Calculations on tetragonal Ta3Ru (space group P4/mmm) with AM05 yield a theoretical band gap of 0.00 eV.
With PET-OMat-S (machine-learned potential), we obtain for Mn2V3Pt2Ni3 (space group P4/mmm) a shear modulus (Hill average) of 89.41 GPa, a Young's modulus (Hill average) of 230.5 GPa, an elastic constant C11 of 304.2 GPa, an elastic constant C12 of 53.27 GPa, an elastic constant C13 of 157.9 GPa and an elastic constant C33 of 340.3 GPa.
Calculations on cubic MnTcF6 (space group Fm-3m) (FM ordering) with PBEsol+U yield a net magnetic moment of 0.25 μB/atom.
Calculations on rhombohedral Rh2Cu2Zn (space group R-3m) with r²SCAN+rVV10 yield a formation energy of 0.00 eV/atom.
Calculations on orthorhombic CuAlGaTe4 (space group P222) with PBEsol yield a density of states within about 0.2 eV of the Fermi level of 0.485 states/eV per atom.
With revTPSS, we obtain for monoclinic Zr3Pt2Si4 (space group C2/m) ((010) plane strained biaxially by +0.75%) a density of states within about 0.2 eV of the Fermi level of 0.297 states/eV per atom, an energy relative to the unstrained cell of 1.429 meV/atom and a mean in-plane stress, positive in tension of 1.778 GPa.
Calculations on dolomite (CaMgC2O6) (uniaxial strain ∥ [11-20]: +1.6%) with r2SCAN (remark: doubtful: two programs disagree under PBEsol) yield a mean electron effective mass of 1.65 m_e.
Calculations on Lu2Pt2In (space group P4/mbm) with PBEsol (remark: doubtful) yield a density of states within about 0.2 eV of the Fermi level of 0.468 states/eV per atom.
With r2SCAN, we obtain for monoclinic MnV2S2Se2 (space group C2/m) (spin-parallel state) a density of states within about 0.4 eV of the Fermi level of 0.553 states/eV per atom, a spin polarisation near the Fermi level of 14.36 % and a largest spin moment on one atom of 3.467 μB.
Calculations on Y3Co2Pb3 (space group C2/m) with r2SCAN yield a mean distance from the Pb site to its first shell of neighbours of 3.206 Å.
Calculations on triclinic C20H19NO4 (space group P-1) ((010) plane strained biaxially by -1.2%) with rVV10 yield a longest distance from N to its first shell of neighbours of 1.029 Å and a strain normal to the (010) plane of 1.387 %.
With AM05, we obtain for hexagonal SrNiSe3 (space group P63mc) (remark: doubtful) a density of states within about 0.2 eV of the Fermi level of 0.782 states/eV per atom.